| formula | symmetry | case | functional | remark | average carrier speed at the Fermi level [×10⁵ m/s] |
|---|---|---|---|---|---|
| parkerite-type Bi$_2$Ni$_3$S$_2$ | - | crystal structure from r²SCAN, lattice constants ordered c < b < a | PBEsol | - | 5.69 |
| CsCl-type TlMg | - | at the r2SCAN equilibrium geometry | PBEsol | - | 14.2 |
| Hf2Co | Fd-3m | r2SCAN structure | r²SCAN + SOC | - | 1.65 |
| α-Al$_2$BaGe$_2$ | - | r²SCAN geometry, b < a < c setting | r2SCAN | its Fermi surface is small, so slight doping could change this greatly | 3.40 |